Simulation summary

Formula	Symmetry	Case	Theory	Remark	Result
InP	F4̄3m, no. 216	periodically ordered alloy containing 1 Sb_P per 8 P lattice sites, F4̄3m In₈P₇Sb cell, zero net charge, [111] tensile loading, transverse and shear stresses relaxed	RPBE	-	true stress σ at a tensile strain of 14% 8.17 GPa; true stress σ at a tensile strain of 14.5% 8.16 GPa; true stress σ at a tensile strain of 15% 8.10 GPa; true stress σ at a tensile strain of 15.6% 7.99 GPa; true stress σ at a tensile strain of 16.2% 7.66 GPa; true stress σ at a tensile strain of 17.5% 6.49 GPa
TiAl	P4/mmm	L10 structure, in tension along [110], other stresses relaxed	RPBE	past the first instability in r2SCAN	true stress σ at a tensile strain of 16.2% 9.11 GPa; true stress σ at a tensile strain of 17.5% 8.12 GPa